DFT results

Q: What does r2SCAN give for cubic InCu₄Yb (space group F4̄3m, cubic)?
A: The net magnetic moment is 0.00 μB/atom.

Q: What does r2SCAN give for LiSrH2I (space group I4mm)?
A: The net magnetic moment is 0.00 μB/atom.

Q: What does r²SCAN+rVV10 give for orthorhombic Hg₃TeS₂ (space group Imm2, orthorhombic)?
A: The net magnetic moment is 0.00 μB/atom.

Task: estimate the HSE06 result for orthorhombic Bi₃AgO₄I₂ (space group Amm2, orthorhombic).
Answer: net magnetic moment 0.00 μB/atom

Task: estimate the r²SCAN+rVV10 result for orthorhombic La₃Si₃H₂ (space group Cmcm, orthorhombic) (remark: the magnetic order is undecided).
Answer: net magnetic moment 0.08 μB/atom

Task: estimate the r2SCAN result for rhombohedral ZrSc₂P₂H₂ (space group R3̄m, rhombohedral).
Answer: net magnetic moment 0.00 μB/atom

Task: estimate the r2SCAN result for rhombohedral AlIr₂Sr (space group R3̄m, rhombohedral).
Answer: net magnetic moment 0.00 μB/atom

Task: estimate the r2SCAN result for orthorhombic YLaSi₂ (space group Cmcm, orthorhombic) (remark: the magnetic order is undecided).
Answer: net magnetic moment 0.09 μB/atom